Formula & Symmetry & Method & Remark & Mixing energy relative to CaNi₂Ga₂ and CaNi₂Al₂ in the I4/mmm structure [meV per atom] \\
\hline
CaNi₂AlGa & F222, no. 22 & HSE06 & doubtful: it includes the strain energy of another functional's geometry & 0.625 \\